DFT results

Q: What does GLLB-SC give for the (11-20) surface of HfSiC2 (P3m1) (8.3 Å film)?
A: The computed smallest direct gap is 2.623 eV.

Task: estimate the PET-MAD-S 1.6 (machine-learned potential) result for TaNbC (P31m).
Answer: heat of formation -0.66 eV/atom

Task: estimate the MACE-MPA-0 (machine-learned potential) result for CrFeCoZn (F4̄3m).
Answer: C11 125.8 GPa, C12 155.8 GPa and C44 95.61 GPa

Task: estimate the GGA-PBEsol result for F_O (site 2 of 4) in ordered Ba₀.₅Sr₀.₅TiO₃ (Amm2) (16.7% F-doped).
Answer: computed largest gap near E_F 2.102 eV and computed HOMO-LUMO gap 0.000 eV
In experiments on Ba0.5Sr0.5TiO3 (alloy, Pm-3m), the optical gap is 3.96 eV (film).

Q: What does GGA-PBEsol give for CsGaS₂-mC16 (C2/c)?
A: The electron band mass is 0.32 m0.

Q: What does r²SCAN give for C_N in calcium pernitride (I4/mmm) (6.25% C-doped)?
A: The lattice parameter a is 3.595 angstrom, the lattice parameter c is 5.991 angstrom, the mean shortest interatomic distance from the doping site is 1.205 angstrom and the volumetric strain based on volume per atom is 1.353 %.

Q: What does PW91 give for NbGeSb (P4/nmm) (remark: doubtful: it includes the strain energy of another functional's geometry)?
A: The heat of formation is -0.32 eV/atom.

Task: estimate the GGA-PBEsol result for the (100) facet of In₂PBr (Pmn2₁) (film thickness 4.1 Å).
Answer: electron affinity (EA) 4.42 eV

Task: estimate the GGA-PBE result for the (100) facet of Cs₅Sr₂BiSb₂ (I4mm) (film thickness 9.0 Å) (remark: doubtful: the cells may differ in a second way, such as a distortion that only some of them made, so their differences needn't come from the stated change).
Answer: separation of the film's two opposite outermost atomic planes 8.119 angstrom

Q: What does SevenNet-l3i5 (machine-learned potential) give for a two-dimensional crystal of PbGe₃SSe₂Te?
A: The mixing energy relative to isostructural Pb₄SSe₂Te and Ge₄SSe₂Te sheets is 28.64 meV atom⁻¹.

Q: What does LAK give for ordered Sc₀.₆In₀.₂Ga₀.₂N (Cm)?
A: The computed energy gap is 1.69 eV.

Task: estimate the optB88-vdW result for the (110) facet of AgNiAl (I4mm) (film thickness 6.4 Å).
Answer: computed energy gap 0.00 eV

Q: What does GGA-PBE give for the (010) facet of YInScAlN₄ (Cm) (film thickness 7.0 Å)?
A: The E_vac − E_VBM is 4.20 eV.

Task: estimate the HSE06 result for the (010) facet of ordered Ga₀.₂₅Al₀.₇₅P₀.₂₅Sb₀.₇₅ (Cm) (film thickness 4.2 Å).
Answer: E_vac − E_VBM 5.65 eV

Q: What does HSE06@PBE give for pyrite platinum diphosphide?
A: The computed energy gap is 1.67 eV.

Q: What does GGA-PBE give for the (112̄0) facet of AgGaNBr (R3m) (film thickness 10.0 Å) (remark: doubtful: it includes the strain energy of another functional's geometry)?
A: The surface energy is 0.12 J m⁻².